| Compound | Space group | Method | Remark | Result |
|---|---|---|---|---|
| orthorhombic NbNiB3 | Cmcm | r²SCAN | - | ΔE_f -0.54 eV per atom |
| Ti2AlN (0001) [P63/mmc] on HfO2 (100) [P42/nmc], lattice match 3 | - | r2SCAN+rVV10 | this method failed a lab check: work of separation | work of separation W_sep 2.37 J/m² |
| W2C (010) [Pbcn]/InTaO4 (010) [P2/c] Schottky contact | - | r2SCAN+rVV10 with HSE06 band edges | this method failed a lab check: a barrier's change between two metals on one substrate | electron Schottky barrier 1.23 eV; hole Schottky barrier 4.13 eV |
| CdS (000-1)–Ti5Si3 interface | - | r2SCAN with HSE06 band edges | this method failed a lab check: a barrier's change between two contacts on one III–V crystal; this method failed a lab check: a barrier's change between two nitrides or other such compounds on Si or Ge | electron Schottky barrier 0.436 eV; hole Schottky barrier 1.73 eV |